Simulation summary

crystal; symmetry; case; theory; γ_surf [J/m2]
GeVO4; I41md; (310) surface; r2SCAN+U; 1.10
Y3IrPd3; R-3; (4-3-11) surface; r²SCAN; 1.29
CsZnScTe3; Cmcm; (011) surface; r²SCAN; 0.28
BaSi4O9; Pbcm; (010) surface; r²SCAN; 0.51
Sb3TeSe3; I-43m; (100) surface; r2SCAN+rVV10; 0.27
Ba3AgPb3; C2/m; (001) surface; r²SCAN; 0.44
Pd2GaSi; P21; (021) surface; r²SCAN; 0.97
Ba2Pd3PtTl2In2; Pm; (11-1) surface; r²SCAN; 0.76
Zn19SnTe20; I-4; (101) surface; r2SCAN+rVV10; 0.53
B5C2N5; Cm; (100) surface; r²SCAN; 0.06
Ta2Ni3Pd3; P4mm; (001) surface, NSP calculation; r²SCAN; 2.16
RhSiAsP; P21; (001) surface; r²SCAN; 1.14